Calculated properties

crystal & functional & remark & segregation energy relative to the most stable site in bulk Cu (negative = favourable) [eV] \\
\hline
Cl diffusing along the Σ7 (321) grain boundary with symmetric tilt about [-111] in face-centred cubic Cu & DFT (r2SCAN) & this method missed its lab check & -1.06 \\